Computed values

r²SCAN predicts that PdSrAs(11-20) (space group #194) (4.2-Å-thick slab) (remark: doubtful: it includes the strain energy of another functional's geometry) has a surface energy σ of 1.0 J/m².